amorphous SiO$_{2}$ with 4.1 OH/nm², reaction O-H* + SiH(NMe2)3 → O-SiH(NMe2)2* + HNMe2 (first ligand exchange), 1.45 nm² supercell by r²SCAN+rVV10 (remark: this method missed its lab check on barriers; a higher saddle may lie on the way; a lower path may exist; one patch of a glass that a learned potential made; the saddle covers only a later part of the step) => energy barrier measured from the adsorbed state 0.61 eV, transition state energy with respect to the isolated reactants -0.66 eV, reverse activation energy from the adsorbed products 0.58 eV, E$_{a}$,overall incl. desorption (largest energy increase from any state to a later one) 0.61 eV
H/Si(001)-(2×1), H-covered everywhere but the reaction site, reaction SiH3Cl(g) → SiH3* + Cl* (dissociative adsorption) at the two atoms of one dimer (bare Ge and bare Ge), 2.36 nm² supercell by rev-vdW-DF2//r²SCAN+rVV10 (remark: r2SCAN+rVV10 missed its lab check on barriers) => energy barrier measured from the adsorbed state 0.44 eV, transition state energy with respect to the isolated reactants 0.04 eV, reverse barrier 1.51 eV, overall barrier height, largest energy difference between any state and a later, higher one 0.44 eV
otherwise H-covered Si(001)-2×1, with one As atom just under the site, reaction Ge2H6(g) → GeH3* + GeH3* (dissociative adsorption) at the two atoms of one dimer (bare Si and bare Si), 2.36 nm² cell by r²SCAN+rVV10 (remark: this method missed its lab check on barriers) => energy barrier measured from the adsorbed state 0.73 eV, transition state energy with respect to the isolated reactants 0.31 eV, reverse barrier 2.08 eV, overall barrier height, largest energy difference between any state and a later, higher one 0.73 eV
Si(100)-(2×1), with one H on each dimer atom, etch step (*Si)2(*SiH)Si(OH) + H2O(g) + H2O(g) → (*Si)2Si(OH)2 + *SiH2 + H2O(g) (H2O breaking the Si-Si dimer bond, with a second H2O as the proton's relay), 1.18 nm² cell by RPBE//r²SCAN+rVV10 (remark: r2SCAN+rVV10 missed its lab check on barriers) => energy barrier from the adsorbed state 1.72 eV, TS energy relative to separated reactants 1.37 eV, reverse activation energy from the adsorbed products 1.71 eV